Simulation summary

Task: estimate the r2SCAN on r2SCAN+rVV10 geometries result for a freestanding ZrO2 membrane with (010) faces and 4 cation layers, derived from the polar oIII polymorph (Pca2_1) (polar axis along c, 2 O per surface replaced by 2 F each, per 27 Å² cell) (remark: not checked against measurements; it may have no barrier to the lower form; only metastable).
Answer: E_surf (mean of both faces, relative to the crystal and free HF and H2O at 0 K) -1.12 J/m2, relative energy (references: monoclinic P21/c bulk, free HF and free H2O, 0 K) -420.8 meV per cation, ΔE per O → 2 F exchange vs. the bare slab (HF in, H2O out, negative if favorable) -2.485 eV and vacuum-level difference ΔE_vac between the two sides (absolute value) 1.77 eV